Calculated properties

* Pt2In3 (P-3m1), In-site Y (11-fold site), 1 out of 18: DFT-PBEsol (remark: doubtful) energy of substitution -1.41 eV
* Y6PtIn2 (P-62m), In-site Ge, 1 out of 6: DFT-HSE06 energy of substitution -0.52 eV
* TlSe-type In0.5Ga0.5Te, In-site Ta, 1 out of 8: DFT-PBEsol (remark: doubtful: the cell's symmetry or starting geometry may have kept it from a lower structure) energy of substitution 2.91 eV
* cubic Laves phase NbCr2, Nb-site Ag, 1 out of 8: TPSS energy of substitution 1.48 eV
* HgZnSeTe (P-4m2), Zn-site Cd (next to 4 Te), 1 out of 8: r²SCAN+SOC (remark: doubtful: it includes the strain energy of another functional's geometry) energy of substitution 0.11 eV
* Pd3S (Cmcm), Pd-site Sb (9-fold site), 1 out of 24: DFT-r2SCAN energy of substitution 0.84 eV
* ordered Ba0.5Sr0.5Ge (Pmc21), Ba-site La, 1 out of 8: r²SCAN+rVV10 energy of substitution -0.21 eV
* tetradymite-type Sb2SeTe2 (R-3m), Se-site Ge, 1 out of 7: PET-OMat-S (machine-learned potential) (remark: doubtful: it includes the strain energy of another functional's geometry) energy of substitution 1.71 eV
* chalcopyrite ZnSiP2, Zn-site Hg, 1 out of 10: DFT-HSE06 (remark: doubtful: it includes the strain energy of another functional's geometry) energy of substitution 1.12 eV
* BaNb2O6 (Pbam), Nb-site Ir, 1 out of 8: DFT-HSE06 energy of substitution 8.54 eV
* GeCu2O4 (C2/c), Ge-site Zn, 1 out of 4: DFT-r2SCAN energy of substitution 2.91 eV
* SrAl4O7 (C2/c), Al-site Zr (site 1 of 2), 1 out of 8: DFT-r2SCAN energy of substitution 1.42 eV
* mitrofanovite Pt3Te4, Pt-site Al (next to 3 Pt and 3 Te), 1 out of 12: DFT-HSE06 energy of substitution 0.58 eV
* HfZr2PtTe8 (P3m1), Bi substituting for Te (site 3 of 8), 1 in 32: GAM (remark: doubtful: it includes the strain energy of another functional's geometry) energy of substitution 1.32 eV
* LaAl (Cmcm), Sn substituting for Al (10-fold site), 1 in 16: r²SCAN+SOC (remark: doubtful: it includes the strain energy of another functional's geometry) energy of substitution -0.55 eV
* Pt6AuIn (P4/mmm), Ag substituting for Pt (next to 4 Au and 8 Pt), 1 in 24: SOGGA energy of substitution 0.21 eV
* 2H-NbSe2, Se-site I, 1 out of 16: MACE-MPA-0 (machine-learned potential) (remark: doubtful: it includes the strain energy of another functional's geometry) energy of substitution 0.28 eV
* CaNi2Ga (C2/m), Ca-site Na (20-fold site), 1 out of 9: r²SCAN+rVV10 energy of substitution 1.08 eV
* Pb3Sn2HgTe6 (Pm), As substituting for Te (next to 5 Pb and 1 Sn), 1 in 12: r²SCAN+SOC (remark: doubtful: it includes the strain energy of another functional's geometry) energy of substitution 0.94 eV
* Pd2BiO4 (P-1), Bi-site Pb, 1 out of 4: DFT-r2SCAN energy of substitution 0.06 eV
* Ge2Sb2SeTe4 (Cm), Sb-site Sn (next to 2 Se and 4 Te), 1 out of 8: SOGGA11 (remark: doubtful: it includes the strain energy of another functional's geometry) energy of substitution -0.49 eV
* In5AlAs6 (C2), Al-site Zn, 1 out of 4: DFT-HSE06 (remark: doubtful) energy of substitution 1.26 eV
* K3Ta2PbO9 (P-3m1), K-site Rb (site 1 of 2), 1 out of 6: DFT-PBEsol energy of substitution 0.30 eV
* Sc3Bi2Se (C2/m), Bi-site Pb (site 2 of 3), 1 out of 12: MACE-MPA-0 (machine-learned potential) energy of substitution 0.63 eV
* V2IrCoGe2 (Pm), vanadium-site W (site 2 of 8), 1 out of 16: DFT-HSE06 energy of substitution 1.90 eV
* chalcopyrite CdSnP2 (I-42d), Mo substituting for Sn, 1 in 8: DFT-r2SCAN energy of substitution 0.95 eV
* TaWCr2 (Fm-3m), Fe substituting for Cr, 1 in 16: PET-OMat-S (machine-learned potential) energy of substitution -0.01 eV
* V2Te (P4/nmm), Te-site Br, 1 out of 8: DFT (LDA) (remark: doubtful: it includes the strain energy of another functional's geometry) energy of substitution -0.40 eV
* Ni2CuAl3 (P4/mmm), Cu-site Au, 1 out of 4: BLYP (remark: doubtful: it includes the strain energy of another functional's geometry) energy of substitution -0.01 eV
* Sn3PtS3Se5 (P3m1), Sn-site Sb (site 2 of 3), 1 out of 9: r²SCAN+rVV10 energy of substitution 1.03 eV
* TiNb3 (Fm-3m), Ti-site Zr, 1 out of 8: PET-OMat-S (machine-learned potential) energy of substitution 0.24 eV
* IrGe4 (P3121), Ge-site Cd (site 2 of 3), 1 out of 24: DFT-HSE06 energy of substitution 0.98 eV